Crystal, Case, Method, Remark, Result
clean Si-Co-Si trilayer-terminated CoSi2(111), "C atom (bonded to H, 2 C and Ni; one of 6 alike) of intact adsorbed NiCp2, areal coverage of 0.91 per square nanometer", PBEsol ΔSCF on r2SCAN+rVV10 geometries, "its lab check passed, but had no case like this; partly dissociated, with a bond stretched by over 18%", "core-level C 1s binding energy (from the Fermi level, calibrated to one measured line) 284.37 eV"
fluorinated monoclinic HfO2(-111) surface (18.3 F/nm²), "C atom (bonded to 2 O and C) of intact adsorbed EtCOOH, areal coverage of 0.76 per square nanometer", HSE06 ΔSCF on r2SCAN+rVV10 geometries, "its lab check passed, but had no case like this; the surface is metastable, as it has a lower form; a bond of the surface opens; less sure, as electrons probably drifted into a level that the hole pulls down", "core-level C 1s binding energy (from the vacuum level of the adsorbate-free surface, calibrated to one measured line) 296.36 eV"
amorphous Si3N4 with 4.3 NH2 and 4.3 NH per nm², "C atom (in a molecule with no bond to the surface; bonded to 2 H and 2 C; 1.5 Å above the adsorbate-free surface's top heavy atom) of intact adsorbed Ru(EtCp)2, coverage 0.86 per nm²", PBEsol ΔSCF on r2SCAN+rVV10 geometries, "its lab check passed, but had no case like this; one small patch, and a learned potential made the glass; the surface is metastable, as it has a lower form", "core-level C 1s binding energy (from the vacuum level of the adsorbate-free surface, calibrated to one measured line) 288.98 eV"
uncovered (111) face of iridium, "C atom (bonded to H and 2 C) of intact adsorbed Ir(acac)3, areal coverage of 0.63 per square nanometer", PBEsol ΔSCF on r2SCAN+rVV10 geometries, "its lab check passed, but had no case like this; a charge-transfer final state, so the main line may lie higher", "core-level C 1s binding energy (from the Fermi level, calibrated to one measured line) 284.36 eV"